With PET-OMAD-S (machine-learned potential), we obtain for SiO2 (Ima2) (+4.5% shear strain between [001] and [100]) an energy relative to the unstrained cell of 2.154 meV/atom and a shear stress of 0.821 GPa. Calculations on GePdRu (P4/nmm) with DFT-LDA (remark: doubtful) yield a magnetic moment of 0.00 μB per atom. Calculations on Pd3Co2NiSi3 (Pm) with vdW-DF-C09 yield a volume of 12.6 Å³ per atom. With GGA-PBEsol, we obtain for 2H-CuInO2 (P6_3/mmc) (biaxially strained by +1.6% in the (11-20) plane) (remark: doubtful: the gap is so narrow that the bands may be inverted) a hole mass (harmonic mean over directions) of 2.598 m_e. Calculations on ordered TaS0.5Se1.5 (P3m1) with vdW-DF-C09 yield a theoretical band gap of 0.00 eV. Calculations on Al3Co3TiW (P-4m2) with PET-OMat-S (machine-learned potential) yield a lowest optical phonon at the zone centre (negative if imaginary) of 91.39 cm⁻¹. Calculations on fcc Au with GGA-PBEsol yield a bulk modulus of 175 GPa. In the lab, it shows a bulk modulus of 180 GPa (fcc). Calculations on InPd2Sr2 (C2/c) (biaxially strained by +4.5% in the (100) plane) with SevenNet-0 (machine-learned potential) yield an energy relative to the unstrained cell of 16.13 meV/atom and a mean in-plane stress, positive in tension of 2.268 GPa. With r²SCAN, we obtain for AlGaO3 (R32) (under biaxial strain of -3.6% in the (10-10) plane, other dimensions fixed) an energy relative to the unstrained cell of 45.97 meV/atom and a mean in-plane stress, positive in tension of -24.36 GPa. Calculations on CuO (P42/mmc) (+2% uniaxial strain along [110], other dimensions held) with PET-MAD-S 1.6 (machine-learned potential) yield an energy relative to the unstrained cell of 1.963 meV/atom and a uniaxial stress, positive in tension of 2.882 GPa. With GGA-PBEsol, we obtain for ordered Mg0.25Zn0.75O (I-42m) (biaxially strained by +3% in the (001) plane) a lattice constant a of 4.691 Å, a lattice constant c of 8.655 Å, a density of 4.961 g/cm³, a mean distance to the nearest neighbour of 1.978 Å, a shortest distance from O to its first shell of neighbours of 1.975 Å and a longest distance from O to its first shell of neighbours of 1.982 Å. Calculations on ordered Sn0.4Si0.6 (C2/m) with r²SCAN yield a volume of 25.3 Å³ per atom. Calculations on Hg2Li4NiSn (R3m) ([0001] axis strained uniaxially by -0.8%) with PET-OMat-S (machine-learned potential) yield a volume of 16.7 Å³ per atom. Calculations on AlCoRuSn (P4mm) (biaxially strained by +2% in the (001) plane) with GGA-PBE yield a lattice constant a of 3.162 Å, a lattice constant c of 5.920 Å, a density of 8.575 g/cm³, a mean distance to the nearest neighbour of 2.653 Å, a shortest distance from Ru to its first shell of neighbours of 2.641 Å and a longest distance from Ru to its first shell of neighbours of 3.162 Å. With GGA-PBEsol, we obtain for HfZr2TiO8 (P2) (+0.75% shear strain between [010] and [001]) an energy relative to the unstrained cell of 0.103 meV/atom and a shear stress of 0.331 GPa. Calculations on Cu2GaAl3 (Pmmm) with GGA-PBE yield a density of states within about 0.2 eV of the Fermi level of 0.334 states/eV per atom. With MACE-MPA-0 (machine-learned potential), we obtain for CdInGaTe4 (P222) a volume of 35.7 Å³ per atom. Calculations on BCCo (P-6m2) (P = 3 GPa) with GGA-PBE yield a density of states within about 0.2 eV of the Fermi level of 0.994 states/eV per atom, a mean Fermi velocity of 1.965 10⁵ m/s, a spin polarisation near the Fermi level of -86.21 % and a largest spin moment on one atom of 1.557 μB. Calculations on RuBN2 (P-6m2) with rVV10 yield a formation energy of 0.62 eV per atom. Calculations on trigonal F6GeK2 ([0001] axis strained uniaxially by -1.5%) with r²SCAN (remark: doubtful) yield a hole mass (harmonic mean over directions) of 6.208 m_e. Calculations on Al2CoCuRu2 (P4/mmm) (using the Ru2IrCuAl2 cell parameters) with GGA-PBE (remark: doubtful) yield a Drude plasma energy (along c) of 2.988 eV. Calculations on ordered Mg0.5Hg0.5Se (P4/mmm) (P = 1.5 GPa) with LAK yield a volume of 23.0 Å³ per atom. Calculations on AlAsPdTi (Pmn2_1) ([010] axis strained uniaxially by -0.8%) with GGA-PBE yield a density of states within about 0.2 eV of the Fermi level of 0.620 states/eV per atom, an energy relative to the unstrained cell of 0.395 meV/atom and a uniaxial stress, positive in tension of -0.851 GPa. With revPBE, we obtain for CoNi2Si6 (P-3m1) a density of states within about 0.2 eV of the Fermi level of 0.209 states/eV per atom. Calculations on CdSSeSn (R3m) with GGA-PBEsol yield an elastic constant C44 of 28.39 GPa, a Poisson's ratio (Hill average) of 0.333, a longitudinal speed of sound in a polycrystal of 4.007 km/s, a transverse speed of sound in a polycrystal of 2.005 km/s and an elastic Debye temperature of 235.3 K. Calculations on Ga3P2As (P3m1) (-0.8% biaxial strain in the (0001) plane) with CHGNet 0.3.0+D3(BJ) (machine-learned potential) yield an energy relative to the unstrained cell of 0.829 meV/atom and a mean in-plane stress, positive in tension of -0.784 GPa. With PET-OMat-S (machine-learned potential), we obtain for ordered InP0.2Sb0.8 (R3m) a bulk modulus of 40 GPa. With GGA-PBEsol, we obtain for Ge2Si2Ti3Zr (Pmm2) a volume of 15.8 Å³ per atom. Calculations on ordered Sn0.5Ge0.5S (P4/mmm) with r²SCAN yield a formation energy of -0.23 eV per atom. With GGA-PBE, we obtain for Cd4Pb2S5Se (P3m1) (remark: doubtful: it includes the strain energy of another functional's geometry) a formation energy of -0.52 eV per atom. With MACE-MPA-0 (machine-learned potential), we obtain for O4SnTi (F-43m) a volume of 27.4 Å³ per atom. Calculations on a two-dimensional structure of FeO4Rh (using the FeCoO4 cell parameters) with GGA-PBEsol yield a mean distance to the nearest neighbour of 1.884 Å, a height between the outermost atoms of 2.168 Å and a mean distance from the Rh site to its 6 nearest neighbours of 1.980 Å.